Simulation summary

At the r2SCAN+D3(BJ) level, niobium subcarbide (Nb2C) in P-3m1, trigonal shows a density of states within about 0.4 eV of the Fermi energy of 0.437 states/eV per atom.
At the HSE06 level, Hf on the Zr site (Hf(Zr)) (site 2 of 3) in Zr3Ta4C7 in Cm, monoclinic (1 out of 9) shows a density of states within about 0.4 eV of the Fermi energy of 0.217 states/eV per atom.
At the TM level, Hf on the Ti site (Hf(Ti)) in TiTaCr4 in F-43m, cubic (1 out of 4) shows a density of states within about 0.4 eV of the Fermi energy of 0.722 states/eV per atom.
According to r2SCAN+SOC, Na3Pt10Si5 in R32 has a density of states within about 0.4 eV of the Fermi energy of 0.330 states/eV per atom.